| crystal | symmetry | method | result |
|---|---|---|---|
| Y4Co | Fdd2 | r2SCAN meta-GGA | magnetic moment 0.17 μ_B/atom |
| monoclinic Y6PdSe2S3 | C2/m | r2SCAN meta-GGA | closest Y–S contact distance 2.74 Å; closest Y–Pd contact distance 2.80 Å; closest Y–Se contact distance 2.88 Å |
| monoclinic Cs4AgAuO | P2_1/m | r2SCAN meta-GGA | electron occupation of the 2p subshell per oxygen atom 5.4; occupied O 2p band center relative to the valence band maximum -0.25 eV |
| monoclinic Au3Ga2Bi2 | C2/m | r2SCAN meta-GGA | bulk modulus K 58 GPa |